Hg$_3$CdS$_4$ in No. 160, -1.2% strain applied along the [11$\bar{2}$0] axis / SevenNet-l3i5+D3(BJ) (machine-learned potential) / E(ε) − E(0) 0.406 meV per atom / uniaxial tensile stress (negative in compression) -0.418 GPa
C$_{16}$H$_{24}$Cl$_2$N$_2$O$_4$ in No. 2, +2% (001) biaxial strain / r²SCAN+D3(BJ)-ATM / E(ε) − E(0) 0.456 meV per atom / average of the two in-plane principal stresses (tension taken as positive) 0.405 GPa
γ′-AlPt$_3$, -1% (111) biaxial strain / PET-MAD-S 1.6 (machine-learned potential) / E(ε) − E(0) 3.842 meV per atom / average of the two in-plane principal stresses (tension taken as positive) -4.164 GPa
Ag$_2$GeS$_3$ in No. 36, -1.2% strain applied along the [010] axis / PBEsol / E(ε) − E(0) 0.521 meV per atom / uniaxial tensile stress (negative in compression) -0.589 GPa
TaP in I41md, +2% uniaxial strain along [001] / SCAN+rVV10 / E(ε) − E(0) 3.861 meV per atom / uniaxial tensile stress (negative in compression) 4.318 GPa
PdNi$_2$Co in No. 123, -2% (001) biaxial strain / EAM (force field) / E(ε) − E(0) 4.761 meV per atom / average of the two in-plane principal stresses (tension taken as positive) -3.380 GPa
Hg$_5$Se$_4$Te in No. 160, +3% (0001) biaxial strain / AM05 / E(ε) − E(0) 13.19 meV per atom / average of the two in-plane principal stresses (tension taken as positive) 2.189 GPa
Al$_8$N$_2$P$_4$SbAs in No. 42, +3% strain applied along the [001] axis / r²SCAN / E(ε) − E(0) 4.317 meV per atom / uniaxial tensile stress (negative in compression) 2.573 GPa